Calculated properties

Crystal & Symmetry & System & Theory & Remark & Result \\
\hline
ordered Hf$_{0.5}$Zr$_{0.5}$O$_2$ & Cmmm, no. 65 & Cu$_{Zr}$ center & HSE06 hybrid DFT & a charge may not be stable; the carriers may be the host's own; this method missed its lab check & upper limit of the stable charge-state range 3 e \\
tetragonal TiSrO$_3$ & I4/mcm, no. 140 & Pd$_{Ti}$ center, charge -2, spin 1, about Ci symmetry, nucleus: Ti with 6 O at 1.80 to 2.02 Å, 3.9 Å from the atom with the most spin, mean of 4 alike & r²SCAN on HSE06 geometries & some of the distortion may be the host's own & site spin magnetisation (Voronoi-cell integration) 0.028 electrons \\
thermal ALD of Pt on Pt(111) from Pt(MeCp)(CH3)3, then O2, then CH3OH & - & doses: 10 Pa for 2 s then 100 Pa for 10 s then 100 Pa for 10 s, with 5 s purges & a mean-field microkinetic model on r²SCAN+rVV10//rev-vdW-DF2 (worse than guessing on published processes) & this model missed its lab check; depends on steps whose barriers are unknown; the model has no sink for the precursor's carbon, so any that stays limits growth & lowest deposition temperature within the ALD window, scanned from 50 to 400 °C 350 °C \\
RhSi & Pnma & dissolved Ge, rich limits set by the pure elements or spontaneous vacancies, ignoring other compounds & PBEsol on r²SCAN geometries & not checked against measurements & activation energy for interstitial diffusion at equilibrium under Rh-rich conditions, referenced to the most stable site 5.02 eV; activation energy for interstitial diffusion at equilibrium under Si-rich conditions, referenced to the most stable site 3.25 eV \\